At the harmonic phonons in HSE06 (as a correction to r2SCAN's, with PBEsol+U's Born charges) level, GaCrO3 [R-3] (element: Ga) shows a one-dimensional root-mean-square displacement of gallium at 0 K (HSE06) of 0.035 Å and a one-dimensional root-mean-square displacement of gallium at 298 K (HSE06) of 0.058 Å.